First-principles data

Task: estimate the r2SCAN+rVV10 result for a CeThO$_{4}$(11$\bar{2}$0) slab (P6$_{3}$mc).
Answer: ionization potential 5.7 eV

Q: What does r2SCAN give for a LiGdH$_{2}$O(001) slab (Pnma)?
A: The ionization potential is 5.0 eV.

Q: What does r2SCAN give for an YWSbO$_{6}$(010) slab (P2$_{1}$2$_{1}$2$_{1}$)?
A: The ionization potential is 6.0 eV.

Task: estimate the r2SCAN result for a Zn$_{2}$Ge$_{3}$O$_{8}$(130) slab (Cmc2$_{1}$).
Answer: ionization potential 6.7 eV

Task: estimate the r2SCAN+rVV10 result for an ordered Ge$_{0.25}$Si$_{0.75}$(001) slab (Pmma).
Answer: ionization potential 4.8 eV

Task: estimate the r2SCAN result for a KBaB$_{6}$Se(100) slab (C222$_{1}$).
Answer: ionization potential 1.4 eV

Q: What does r2SCAN+rVV10 give for a La$_{4}$Ac$_{2}$CuW$_{2}$O$_{13}$Cl$_{5}$(100) slab (P$\bar{1}$)?
A: The ionization potential is 5.0 eV.

Q: What does r2SCAN give for a BeGaAlO$_{4}$(001) slab (Imma)?
A: The ionization potential is 6.5 eV.

Task: estimate the r2SCAN result for a Sr$_{2}$Pa$_{2}$O$_{7}$(001) slab (P2$_{1}$).
Answer: ionization potential 5.2 eV

Task: estimate the r2SCAN+U+rVV10 result for the (001) surface of KCu3O4 (P4/mmm).
Answer: ionization potential 4.0 eV

Q: What does r2SCAN+rVV10 give for a Na$_{2}$AgSb(100) slab (Cmcm)?
A: The ionization potential is 2.9 eV.

Q: What does r2SCAN+U+rVV10 give for the (001) surface of CuGeO3 (P42/nmc)?
A: The ionization potential is 7.6 eV.

Task: estimate the r2SCAN result for a Ca$_{3}$SnO(11$\bar{2}$1) slab (P6$_{3}$/mmc).
Answer: ionization potential 2.6 eV

Task: estimate the r2SCAN result for the (31$\bar{2}$) face of La$_{2}$O$_{2}$(CO$_{3}$) (lanthanum oxycarbonate) (C2/c).
Answer: ionization potential 5.5 eV

Q: What does r2SCAN give for a ZnAl$_{3}$SnN$_{5}$(100) slab (I$\bar{4}$)?
A: The ionization potential is 5.4 eV.

Q: What does r2SCAN give for the (11-21) surface of Ac2Ti3O9 (P-3m1)?
A: The ionization potential is 6.4 eV.

Q: What does r2SCAN+D4 give for the (0001) surface of Sb2Te3 (P-3c1)?
A: The ionization potential is 5.0 eV.

Q: What does r2SCAN give for the (101) surface of Rb2GeBr4 (P21/m)?
A: The ionization potential is 5.6 eV.

Q: What does r2SCAN give for a Ra$_{3}$GaN$_{3}$(0001) slab (P6$_{3}$/m)?
A: The ionization potential is 2.6 eV.

Task: estimate the r2SCAN+rVV10 result for the (100) surface of SrSnSe2 (Fd-3m).
Answer: ionization potential 4.2 eV

Q: What does r2SCAN give for a La$_{2}$Ti$_{3}$O$_{7}$Se$_{2}$(100) slab (Cmc2$_{1}$)?
A: The ionization potential is 6.3 eV.

Q: What does r2SCAN+rVV10 give for a Ca$_{19}$Pb$_{3}$HgSn$_{6}$As$_{8}$Se$_{16}$(0001) slab (R$\bar{3}$m)?
A: The ionization potential is 4.6 eV.

Task: estimate the r2SCAN+rVV10 result for the (001) surface of Sc4Zr9S24 (C2/m).
Answer: ionization potential 6.1 eV

Q: What does r2SCAN give for a TiTa(PO$_{4}$)$_{3}$(01$\bar{1}$2) slab (R$\bar{3}$)?
A: The ionization potential is 8.7 eV.